bond scission in adsorbed H₂O₂ to give 2 OH* on W(110) | harmonic transition-state theory on RPBE//rev-vdW-DF2 (remark: no saddle, as the path falls straight to the products; a reactant or product has no intact minimum) | log10 of the reverse rate constant in s⁻¹ at 300 °C, per site at unit coverages: -16.1
the reaction TaI* + H* → Ta* + HI* on Al-terminated Al3Ta(110) | harmonic transition-state theory on optB88-vdW//rev-vdW-DF2 (remark: the same calculation in rev-vdW-DF2 missed its lab check on barriers) | log10 of the reverse rate constant in s⁻¹ at 300 °C, per site at unit coverages: 12.7
the reaction TiCpCl3* → Ti(cyclo[CCHCHCHCH])Cl3* + H* on Si-terminated C54-TiSi2(111) | harmonic transition-state theory on RPBE//rev-vdW-DF2 | log10 of the reverse rate constant in s⁻¹ at 300 °C, per site at unit coverages: 3.2 | log10 of the reaction probability per gas-surface collision at 300 °C: -18.7
dissociation of adsorbed CH₃CH(CH₃)NCHCHNH into adsorbed CH₃CH(CH₃)NCHCHN and H on the Ni/Si-terminated NiSi(111) surface | harmonic transition-state theory on optB88-vdW//rev-vdW-DF2 (remark: the same calculation in rev-vdW-DF2 missed its lab check on barriers) | log10 of the reverse rate constant in s⁻¹ at 300 °C, per site at unit coverages: 2.9 | log10 of the reaction probability per gas-surface collision at 300 °C: 0.0
C–C scission step star-C4* → CCC* + C* on the Si-terminated (101̄2) facet of NbSi₂, star-C4: three bare carbon atoms around a fourth | harmonic transition-state theory on r2SCAN+rVV10//rev-vdW-DF2 (remark: the same calculation in rev-vdW-DF2 missed its lab check on barriers; the surface itself rearranges; a lower minimum than the products' lies just after the saddle) | log10 of the reverse rate constant in s⁻¹ at 300 °C, per site at unit coverages: 5.5
dissociation of adsorbed SiCl₃CH₃ into adsorbed SiCl₂CH₃ and Cl on Ru(0001) | harmonic transition-state theory on RPBE//rev-vdW-DF2 | log10 of the reverse rate constant in s⁻¹ at 300 °C, per site at unit coverages: -7.2 | log10 of the reaction probability per gas-surface collision at 300 °C: -13.4
the reaction MoOCl4* → MoCl4* + O* on Si-terminated Mo5Si3(110) | harmonic transition-state theory on r2SCAN+rVV10//rev-vdW-DF2 (remark: the same calculation in rev-vdW-DF2 missed its lab check on barriers; a bond is so stretched that an adsorbate may be little more than its pieces; it probably has a faster way to split; further bonds break past the saddle) | log10 of the reverse rate constant in s⁻¹ at 300 °C, per site at unit coverages: 0.5
step in which adsorbed Al(CH₃)₂ and adsorbed CuI react to give adsorbed Al(CH₃)₂I and adsorbed Cu on Al-terminated θ-CuAl₂(001) | harmonic transition-state theory on optB88-vdW//rev-vdW-DF2 (remark: the same calculation in rev-vdW-DF2 missed its lab check on barriers; the surface itself rearranges) | log10 of the reverse rate constant in s⁻¹ at 300 °C, per site at unit coverages: 5.5
Mo(NH₂)Cl₄* → Mo(HCl)(NH)Cl₃* on the Mo/N-terminated β-Mo₂N(001) surface | harmonic transition-state theory on r2SCAN+rVV10//rev-vdW-DF2 (remark: the same calculation in rev-vdW-DF2 missed its lab check on barriers) | log10 k_r (s⁻¹) for the reverse reaction at 300 °C: 9.9
the reaction Zn(C2H5)2F* → Zn(C2H5)F* + C2H5* on Mo(110) | harmonic transition-state theory on r2SCAN+rVV10//rev-vdW-DF2 (remark: the same calculation in rev-vdW-DF2 missed its lab check on barriers; only an estimate, as no saddle converged) | log10 of the reverse rate constant in s⁻¹ at 300 °C, per site at unit coverages: 6.8
the reaction SiH2OC(CH3)(CHC(CH3)(O))* → SiHOC(CH3)(CHC(CH3)(O))* + H* on Rh(111) | harmonic transition-state theory on optB88-vdW//rev-vdW-DF2 (remark: the same calculation in rev-vdW-DF2 missed its lab check on barriers; no saddle, as the path falls straight to the products; a reactant or product has no intact minimum; further bonds break past the saddle) | log10 of the reverse rate constant in s⁻¹ at 300 °C, per site at unit coverages: 7.1
loss of one Cl from adsorbed cyclopentadienyltitanium trichloride to AlCl₂* producing CpTiCl2* and AlCl₃* on Al-terminated γ-TiAl(110) | harmonic transition-state theory on rev-vdW-DF2 (remark: this method missed its lab check on barriers; the program warned about an electronic state; the saddle is only one stage's, and another may be higher; DFT didn't follow the whole path) | log10 of the reverse rate constant in s⁻¹ at 300 °C, per site at unit coverages: 3.6